First-principles data

Q: What does DFT (r2SCAN) give for interstitial B diffusion in TiSi (titanium monosilicide) (space group Pnma) (B at the maximum of the energy profile for [010] diffusion, with 2 Ti and 2 Si as neighbors)?
A: The B Bader charge is -1.65 e and the QTAIM atomic basin volume of B is 13.0 Å³.

Q: What does r²SCAN on r²SCAN+rVV10 geometries give for a B atom (bonded to 3 F, and to N of the surface) of intact adsorbed BF3 on Si3N4 (amorphous, 4.3 NH2 + 4.3 NH per nm²) (adsorbed at an areal density of 0.86/nm²) (remark: one small patch, and a learned potential made the glass; the surface is metastable, as it has a lower form)?
A: The initial-state Bader charge of B (no core hole) is 2.43 e, the final-state Bader charge of B, including the core-hole charge is 2.15 e and the Bader electron gain ΔN of the adsorbate in response to core ionization (overestimates the transferred charge) is 0.56.

Task: estimate the r²SCAN on r²SCAN+rVV10 geometries result for a B atom (bonded to 3 Cl) of gaseous boron trichloride (BCl3) (isolated gas-phase molecule).
Answer: initial-state Bader charge of B (no core hole) 2.07 e and final-state Bader charge of B, including the core-hole charge 0.66 e

Task: estimate the r²SCAN on r²SCAN+rVV10 geometries result for a B atom (bonded to 3 Cl, and to O of the surface) of intact adsorbed BCl3 on (0001) face of low quartz (α-SiO2), terminated by geminal silanols at 9.7 per nm² (adsorbed at an areal density of 0.70/nm²).
Answer: initial-state Bader charge of B (no core hole) 2.13 e, final-state Bader charge of B, including the core-hole charge 0.86 e and Bader electron gain ΔN of the adsorbate in response to core ionization (overestimates the transferred charge) 0.35

Task: estimate the DFT (r2SCAN) result for an extra B atom in amorphous Ti42C17N41 (relaxed from the largest voids, mean over sites) (remark: a learned potential made the glass).
Answer: Bader effective charge of B at the easiest hop's saddle, positive for electron loss 1.64 e, Bader atomic volume of B at the saddle point of the lowest-barrier jump 4.6 Å³, μ(B) at the saddle point, lowest-barrier hop 0.0 μ_B and dNN(B) at the saddle point of the lowest-barrier hop 1.38 Å

Task: estimate the DFT (r2SCAN) result for B trapped at a vacancy of Ti in TiSi2 (titanium disilicide) (space group Fddd) (B coordinated by 4 Si and 2 Ti).
Answer: B Bader charge -2.07 e and QTAIM atomic basin volume of B 14.2 Å³

Q: What does DFT (r2SCAN) give for a pair made of O incorporated on the C sublattice and B incorporated on the Si sublattice in 4H-carborundum (space group P63mc) (4H polytype, charge +1, on the Si site with 4 C at 1.88 to 1.89 Å and the C site with 4 Si at 1.88 to 1.90 Å, atom: B with 3 C at 1.63 Å, part of the defect)?
A: The ground-state partial charge on boron from Bader analysis is 1.82 e.

Task: estimate the r²SCAN on r²SCAN+rVV10 geometries result for a B atom (in BCl2; bonded to 2 Cl, and to 2 Rh of the surface) of reacted BCl3 (split into BCl2 (on Rh) and Cl (on Rh)) on clean Rh(111) (adsorbed at an areal density of 1.01/nm²) (remark: other products may be lower).
Answer: initial-state Bader charge of B (no core hole) 1.20 e, final-state Bader charge of B, including the core-hole charge 0.05 e and Bader electron gain ΔN of the adsorbate in response to core ionization (overestimates the transferred charge) 1.37

Q: What does DFT (r2SCAN) give for interstitial B at the coherent twin boundary on (10-12) in Ru (elemental ruthenium) (space group P63/mmc)?
A: The Q_Bader(B), lowest-energy fault site is -0.10 e, the nearest-neighbour distance of B at the lowest-energy site in the fault is 2.026 Å, the boron Bader net charge away from the fault (bulk-like site) is -0.13 e, the dNN(B) far from the fault is 2.017 Å and the ΔV_rel at a site remote from the fault plane is 8.5 Å³.

Task: estimate the r²SCAN on r²SCAN+rVV10 geometries result for a B atom (in B2H6; bonded to 4 H) of reacted B2H6 (rearranged) on bare Si(100) slab with p(2×2) dimer buckling (adsorbed at an areal density of 0.85/nm²) (remark: other products may be lower).
Answer: initial-state Bader charge of B (no core hole) 1.73 e, final-state Bader charge of B, including the core-hole charge -0.08 e and Bader electron gain ΔN of the adsorbate in response to core ionization (overestimates the transferred charge) 0.45

Q: What does DFT (r2SCAN) give for B trapped at a vacancy in Mo (molybdenum) (space group Im-3m) (B coordinated by 13 Mo)?
A: The B Bader charge is -0.76 e and the QTAIM atomic basin volume of B is 12.3 Å³.

Q: What does DFT (r2SCAN) give for a B self-interstitial in BN (boron nitride) (space group F-43m) (in the q = +3 charge state)?
A: The net Bader charge of one boron atom located 0.0 Å from the centre of the defect is 2.26 e, the q_Bader(N) averaged over 4 atoms 1.5 Å from the defect center is -2.23 e, the q_Bader(B) averaged over 6 atoms 2.0 Å from the defect center is 2.21 e and the q_Bader(N) averaged over 5 atoms 3.0 Å from the defect center is -2.20 e.

Task: estimate the r²SCAN on r²SCAN+rVV10 geometries result for a B atom (bonded to 4 H and B) of intact adsorbed B2H6 on clean RuAl(110) slab (adsorbed at an areal density of 1.00/nm²) (remark: at best metastable, as a reacted form is lower).
Answer: initial-state Bader charge of B (no core hole) 1.79 e

Q: What does DFT (r2SCAN) give for interstitial B at the intrinsic stacking fault on (111) in Cu (space group Fm-3m)?
A: The Q_Bader(B), lowest-energy fault site is -0.25 e, the nearest-neighbour distance of B at the lowest-energy site in the fault is 1.943 Å, the boron Bader net charge away from the fault (bulk-like site) is -0.25 e, the dNN(B) far from the fault is 1.94 Å and the ΔV_rel at a site remote from the fault plane is 10.3 Å³.

Task: estimate the DFT (r2SCAN) result for B on Ga's site at the I2 stacking fault on (0001) in GaN (gallium mononitride) (space group P63mc) (in the q = 0 charge state).
Answer: Q_Bader(B), site nearest the fault plane 2.19 e, d_min(B–X) at the site nearest the fault plane, X = any neighboring atom 1.668 Å, boron Bader net charge away from the fault (bulk-like site) 2.19 e, dNN(B) far from the fault 1.668 Å and ΔV_rel at a site remote from the fault plane -13.1 Å³

Q: What does r²SCAN on r²SCAN+rVV10 geometries give for a B atom (bonded to 3 F, and to O of the surface) of intact adsorbed BF3 on bare α-Al2O3(0001) (coverage 0.73 per nm²) (remark: partly dissociated, with a bond stretched by over 18%)?
A: The initial-state Bader charge of B (no core hole) is 2.44 e, the final-state Bader charge of B, including the core-hole charge is 2.23 e and the Bader electron gain ΔN of the adsorbate in response to core ionization (overestimates the transferred charge) is 0.49.

Q: What does DFT (r2SCAN) give for interstitial B at the intrinsic stacking fault on (111) in Ir (space group Fm-3m)?
A: The Q_Bader(B), lowest-energy fault site is 0.34 e, the nearest-neighbour distance of B at the lowest-energy site in the fault is 2.043 Å, the boron Bader net charge away from the fault (bulk-like site) is 0.39 e, the dNN(B) far from the fault is 2.055 Å and the ΔV_rel at a site remote from the fault plane is 8.7 Å³.

Task: estimate the DFT (r2SCAN) result for a pair made of a H interstitial and B incorporated on the Al sublattice in wurtzite aluminium nitride (charge +1, atom: B with 3 N at 1.52 to 1.53 Å, part of the defect).
Answer: ground-state partial charge on boron from Bader analysis 2.14 e

Q: What does DFT (r2SCAN) give for B trapped at a vacancy of Sc in Al3Sc (scandium trialuminide) (space group Pm-3m) (B coordinated by 4 Al and 1 Sc)?
A: The B Bader charge is -3.06 e and the QTAIM atomic basin volume of B is 23.3 Å³.

Task: estimate the DFT (r2SCAN) result for an additional boron atom in the amorphous Ru50Ta50 matrix (seeded in the largest open-volume sites and relaxed, site-averaged) (remark: a learned potential made the glass).
Answer: Bader effective charge of B at its stable site, positive for electron loss -0.80 e, B Bader volume at the local minimum 9.3 Å³, atomic magnetic moment of B at a local energy minimum 0.0 μ_B and first-neighbour distance of the B atom at its local energy minimum 2.15 Å

Q: What does DFT (r2SCAN) give for a pair made of an As vacancy and B incorporated on the Ga sublattice in zinc-blende gallium monoarsenide (space group F-43m) (charge +1, atom: B with 3 As at 2.05 to 2.06 Å, part of the defect) (remark: the vacancy's electrons may be shared out unevenly)?
A: The ground-state partial charge on boron from Bader analysis is 0.18 e.

Task: estimate the DFT (r2SCAN) result for B trapped at a vacancy of Ni in NiAl (nickel monoaluminide) (space group Pm-3m) (B coordinated by 8 Al and 6 Ni).
Answer: B Bader charge -1.96 e and QTAIM atomic basin volume of B 16.4 Å³